Computed values

formula; system; functional; remark; thermochemical threshold E_th(0 K) [eV]
gas-phase dissociative electron attachment e⁻ + Si(OH)3(OMe) → Si(OH)3⁻ + OCH3; -; CCSD(T)//ωB97X-D3(BJ); not checked against measurements; 4.05
gas-phase ion-pair formation e⁻ + Hf(OtBu)3 → Hf(OtBu)2⁺ + OtBu⁻ + e⁻; -; r2SCAN-D4//ωB97X-D3(BJ); not checked against measurements; 9.06
fragmentation of gaseous CH₃CF₃ into CF₃ and CH₃⁻ upon electron capture; parent molecule: 1,1,1-trifluoroethane; ωB97M-V//ωB97X-D3(BJ); not checked against measurements; 4.38
gas-phase dissociative electron attachment e⁻ + Si(allyl)Cl3 → Si(allyl)Cl2⁻ (rearranged) + Cl; -; CCSD(T)//ωB97X-D3(BJ); not checked against measurements; 2.39
gas-phase dissociative electron attachment e⁻ + BMeBr2 → BBr2 + CH3⁻; -; B2GP-PLYP-D3(BJ)//ωB97X-D3(BJ); not checked against measurements; 4.44
the gas-phase ion-pair formation e⁻ + Ru(O)H → RuH⁺ + O⁻ + e⁻; -; ωB97M-V//ωB97X-D3(BJ); "not checked against measurements; a ground state's spin is unsure"; 11.47
the gas-phase dissociative ionization e⁻ + CoCp(CO)(N2) → CoCp(CO) + N2⁺ + 2 e⁻; -; ωB97M-V//ωB97X-D3(BJ); "not checked against measurements; a ground state's spin is unsure"; 16.02
polar dissociation of an isolated SiCl(NH₂)₃ molecule to SiCl(NH₂)₂⁺ and NH₂⁻ by electron impact; -; B2GP-PLYP-D3(BJ)//ωB97X-D3(BJ); not checked against measurements; 10.20
the gas-phase dissociative ionization e⁻ + CrO2Br → CrOBr⁺ + O + 2 e⁻; -; r2SCAN-D4//ωB97X-D3(BJ); "not checked against measurements; a ground state's spin is unsure"; 14.14
gas-phase EI fragmentation RuOCl₃ + e⁻ → [RuCl₃]⁺ + O + 2e⁻; -; ωB97M-V//ωB97X-D3(BJ); not checked against measurements; 13.60
gas-phase dissociative electron attachment e⁻ + InHMe2 → InMe2 + H⁻; -; r2SCAN-D4//ωB97X-D3(BJ); not checked against measurements; 2.21
dissociative electron ionisation of an isolated BiCl molecule into Bi⁺, neutral Cl and 2 outgoing electrons; -; B2GP-PLYP-D3(BJ)//ωB97X-D3(BJ); "not checked against measurements; an atom's spin-orbit lowering may be too small"; 10.29
gas-phase dissociative ionization e⁻ + InMe3(SMe2) → InMe2(SMe2) + CH3⁺ + 2 e⁻; -; B2GP-PLYP-D3(BJ)//ωB97X-D3(BJ); not checked against measurements; 12.54
the gas-phase dissociative electron attachment e⁻ + SbOF → SbO + F⁻; -; PBE0-D3(BJ)//ωB97X-D3(BJ); not checked against measurements; 1.34
the gas-phase ion-pair formation e⁻ + ZrO(OH)2 → Zr(OH)2⁺ + O⁻ + e⁻; -; r2SCAN-D4//ωB97X-D3(BJ); not checked against measurements; 12.11
dipolar dissociation (DD) channel e⁻ + SO₂Br → Br⁻ + [SO₂]⁺ + e⁻ (gas phase); -; PBE0-D3(BJ)//ωB97X-D3(BJ); not checked against measurements; 9.27